Compound, Space group, Method, Remark, K/μ, Longitudinal elastic wave velocity (v_l) [km s⁻¹], Transverse sound velocity [km s⁻¹], Mean sound velocity v_m [km s⁻¹], Debye temperature θ_D [K], κ_min [W m-1 K-1]
C13H22N2O, P-1, r2SCAN+rVV10, -, 1.65, 4.09, 2.37, 2.63, 398, 1.3
Nb3Cr3C, Fd-3m, r2SCAN, "metallic, and in good metals electrons carry most of the heat", 1.88, 7.40, 4.13, 4.60, 574, 1.5
Pt6ZnAl, "P4/mmm, no. 123", r2SCAN, "metallic, and in good metals electrons carry most of the heat", 2.74, 4.49, 2.23, 2.50, 304, 0.83
Ni7Ge4, "Imm2, no. 44", r2SCAN, "metallic, and in good metals electrons carry most of the heat", 2.98, 5.43, 2.62, 2.94, 382, 1.1
Fe2Co, "P-3m1, no. 164", r2SCAN, "metallic, and in good metals electrons carry most of the heat", 1.74, 6.50, 3.71, 4.12, 545, 1.5
V2Ga5, P4/mbm, r2SCAN, "metallic, and in good metals electrons carry most of the heat", 1.27, 5.64, 3.49, 3.85, 460, 1.1
Ca3Mn3N5, P-1, r2SCAN, -, 2.16, 6.45, 3.45, 3.86, 484, 1.3
BaPdZn3, "Cmcm, no. 63", r2SCAN, "metallic, and in good metals electrons carry most of the heat", 2.15, 3.49, 1.87, 2.09, 225, 0.53
Ti2Ir2Cu2GaAl, P-4m2, r2SCAN, "metallic, and in good metals electrons carry most of the heat", 3.67, 5.04, 2.25, 2.54, 314, 0.92
GdNiZn, "P-62m, no. 189", r2SCAN, "metallic, and in good metals electrons carry most of the heat", 2.74, 3.94, 1.95, 2.19, 249, 0.64
La4PtPTe2, "P2/m, no. 10", r2SCAN+rVV10, "metallic, and in good metals electrons carry most of the heat", 2.34, 3.78, 1.97, 2.21, 210, 0.44
Cs2GaH3P4O14, "P21/c, no. 14", r2SCAN, -, 1.75, 3.98, 2.27, 2.52, 310, 0.81